crystal, space group, case, method, surface energy σ [J/m^2]
Fe₄Ga₁₃, C2/m, (001) slab, r2SCAN, 0.94